rutile TiO2 with 1 Al for Ti and 1 F for O in 8 formula units, lowest arrangement found, (110) film clamped to the lattice of MoO2, space group P1 by DFT-PBEsol (remark: not checked against measurements) -> theoretical band-gap energy 2.3 eV
antipolar o-ZrO2 (Pbca) with 6.25% of cation sites occupied by Y and 6.25% by Ta, clamped to the polar phase's (001) plane at 0% biaxial strain, in its own lowest orientation, one quasi-random Zr28Y2Ta2O64 cell by r²SCAN+rVV10 (remark: not checked against measurements) -> energy relative to the polar orthorhombic Pca2_1 film -13.4 meV per formula unit
a-Al2O3 slab with 7.2 surface OH per nm², reaction O-H* + BuCCH → O-(BuCCH·H)* (BuCCH = 1-hexyne), 1.11 nm² cell by ωB97M-V//r²SCAN+rVV10 (remark: not checked against measurements; includes a surface proton's move; one patch of a glass that a learned potential made; other bonds change too; the slab has a lower form) -> adsorbed-product state energy with respect to the isolated reactants -0.78 eV
clean Ru(0001) vs. methylated amorphous SiO2 as a proxy for SiOCH, with Si-CH3 and OH densities of 2.8 and 1.4 nm⁻², initial uptake of tricarbonyl(2,3-dimethylbutadiene)ruthenium after the inhibitor acetylacetone (enol) (100 Pa; a layer with a one-molecule gap in each cell wherever it stays), precursor at 10 Pa by transition-state theory on optB88-vdW//r²SCAN+rVV10 (no better than guessing on published processes) (remark: r2SCAN+rVV10 missed its lab check on sticking probabilities; first steps on ideal surfaces, not a film's selectivity; one patch of a glass that a learned potential made; the limits are for a further step that takes 1 s or no time; the slab may have a lower form; this approach missed its lab check on selectivity; uptake on Ru(0001) may be too high; uptake on SiOCH may be too low) -> lower bound on log10(r_uptake on Ru(0001) / r_uptake on SiOCH) at 250 °C 9.7, lower bound on log10(r_uptake on Ru(0001) / r_uptake on SiOCH) at 350 °C 9.2, upper bound for the uptake rate on Ru(0001) relative to that on SiOCH, as log10, at 250 °C 11.5, upper bound for the uptake rate on Ru(0001) relative to that on SiOCH, as log10, at 350 °C 11.7
the reaction Mo(CO)2* → Mo(CO)* + CO* on Si-terminated hexagonal MoSi2(10-11) by RPBE//rev-vdW-DF2 (remark: the surface itself rearranges; only an estimate, as no saddle converged) -> energy barrier for the surface reaction from the adsorbed initial state 0.57 eV
reaction Ru(dmbd)(CO)3(g) → Ru(s) + dmbd(g) + 3 CO(g), dmbd: 2,3-dimethylbutadiene by ωB97M(2) with measured sublimation enthalpies (remark: the same calculation in ωB97M-V missed its lab check) -> ΔH_rxn(298 K) 2.33 eV
gaseous GaH3(PMe3), name: trihydrido(trimethylphosphine)gallium by ωB97X-D3(BJ) -> zero point energy (ZPE) 3.685 eV
sinoite (Si2N2O), Sn(Si), charge -1, spin 1/2, about C1 symmetry, nucleus: N with 2 Si at 1.66 Å and 1 Sn at 2.07 Å, 2.07 Å from the atom with the most spin by DFT-HSE06 (remark: this charge is never the stable one) -> smallest-magnitude principal value of the ¹⁴N hyperfine tensor 46.4 MHz, principal component of A(¹⁴N) with the second-largest magnitude 46.6 MHz, ¹⁴N HFC tensor principal value of greatest magnitude 69.2 MHz, core-polarization contribution to the ¹⁴N isotropic hyperfine coupling constant -6.79 MHz
aqueous conversion of [Ce(NH2O)(H2O)6]²⁺ (distorted dodecahedral, doublet, ligand bound by 1 O on N and 1 amine N) to [Ce(NH2OH)(OH)(H2O)6]²⁺ (square antiprismatic, doublet, ligand bound by 1 O on N, protonated at amine N), balanced by liquid water; ligand, in any protonation state: hydroxylamine by ωB97M-V/SMD//B3LYP-D4 with no outer waters (remark: not checked against measurements) -> standard Gibbs free energy change at 25 °C 11.3 kJ mol⁻¹
monoclinic InGaZnO4 [P2/m, #10], nearest-neighbor Al(Ga)–Mg(Zn) pair, Ga and Zn ordered in rows, charge 0, atom: O with 1 Al at 1.80 Å, 1 Mg at 1.97 Å, 1 Zn at 1.98 Å and 1 Ga at 2.19 Å, 1.8 Å from the defect by HSE06 ΔSCF on r²SCAN geometries (remark: such values missed their lab check) -> O 1s BE shift referenced to the same crystallographic site in the pristine host -0.19 eV, O 1s core-level binding energy shift relative to the average over O sites in the perfect crystal -0.12 eV
gaseous SiMe3(StBu), name: (tert-butanethiolato)trimethylsilane by ωB97M-V//ωB97X-D3(BJ) -> S 3p character of the excess-electron orbital in the fragmented anion 76 %, C 2p character of the excess-electron orbital in the fragmented anion 16 %, ⟨r²⟩^(1/2) of the extra electron's orbital in the dissociated anion 2.1 Å
GaAs(110) surface, no adsorbates or surface termination groups, reaction HfCl4 → HfCl3* + Cl* (dissociative adsorption), 1.35 nm² cell by transition-state theory on RPBE//r²SCAN+rVV10 (remark: r2SCAN+rVV10 missed its lab check on barriers) -> log rate (base 10, s⁻¹ per free site) with the gas at 1 Torr as the initial state, at 300 °C -4.6, log rate (base 10, s⁻¹ per free site) with the gas at 1 Torr as the initial state, at 400 °C -3.8